{"compound": "WS3 (tungsten trisulphide)", "space_group": "P6/mmm", "method": "GFN1-xTB (tight binding)", "atomic volume [A^3/atom]": 27.6}